DFT results

[PET-MAD-S 1.6 (machine-learned potential)] lanthanum rhodium boride LaRh3B2 in No. 191, neutral Rh_{B}, relative to the pure elements, supercell of 36 atoms: defect formation energy = 2.13 eV